DFT results

In2VZr3C2 in P3m1, #156, C-site B (B(C)) (next to 3 V and 3 Zr), substitution level 1/8 by DFT (r2SCAN) (remark: doubtful: the cells may be in different spin or electronic states, so their differences needn't come from the stated change) → substitution energy 0.45 eV
SnSb2Te4 in R-3m, #166, Sb-site Re (ReSb), substitution level 1/8 by DFT-LDA (remark: doubtful: it includes the strain energy of another functional's geometry) → substitution energy 1.83 eV
RhLa4 in I41/amd, #141, La-site Sr (SrLa), substitution level 1/24 by rev-vdW-DF2 (remark: doubtful: it includes the strain energy of another functional's geometry) → substitution energy 0.40 eV
delafossite InCuO2, In-site Li (LiIn), substitution level 1/7 by PET-OMat-S (machine-learned potential) → substitution energy 0.86 eV
CuAu-ordered AlCuSe2 in P-4m2, #115, Cu-site Ni (NiCu), substitution level 1/8 by r2SCAN+rVV10 → substitution energy 0.53 eV
Sn2Pd4ScY in R-3m, #166, Sn-site Sb (SbSn), substitution level 1/8 by DFT (r2SCAN) → substitution energy -0.05 eV
SnInAgTe4 in I-4, #82, Sn-site Pb (PbSn), substitution level 1/5 by SCAN (remark: doubtful: it includes the strain energy of another functional's geometry) → substitution energy 0.37 eV
SiSn in Pm, #6, Sn-site As (AsSn) (site 3 of 6), substitution level 1/12 by MACE-MPA-0 (machine-learned potential) → substitution energy -0.42 eV
AlZr5Sb3 in P63/mcm, #193, Al-site Si (SiAl), substitution level 1/4 by hybrid DFT (HSE06) → substitution energy -0.98 eV
Ta4SnC2As in P-6m2, Zr substituting for Ta (site 1 of 2), 1 in 16 by rev-vdW-DF2 (remark: doubtful: it includes the strain energy of another functional's geometry) → substitution energy -0.92 eV
Cs2UBr6 in Fm-3m, Ta substituting for U, 1 in 4 by DFT (r2SCAN) (remark: doubtful: it includes the strain energy of another functional's geometry) → substitution energy 2.99 eV
In7N3P3As in Cm, #8, In-site Zn (ZnIn) (site 3 of 7), substitution level 1/14 by PET-OMAD-S (machine-learned potential) → substitution energy 0.22 eV